{"formula": "one Mo atom on suspended single-layer h-BN with a double vacancy", "xc": "RPBE on r2SCAN+rVV10 geometries", "remark": "not checked against measurements; assumes that the spin changes freely; leaving the opening costs more", "penetration barrier through the sheet from the landing site [eV]": 1.45}
{"formula": "regular Hf-O bond near the interface of HfO2/nitrided SiO2 on Si(001)", "case": "1.1 Å into the amorphous SiO2 from interface 2, the first interface of SiO2 with HfO2, total charge 0, reaction: Hf-O + H2 → Hf-H + H-O", "xc": "r2SCAN+rVV10", "remark": "one path at one site in one model; the bonds that change differ from those named; an end point may not be fully relaxed; not checked against measurements", "energy barrier from the initial state to the transition state [eV]": 2.55, "reverse energy barrier [eV]": 0.76, "reaction energy, ΔE [eV]": 1.80}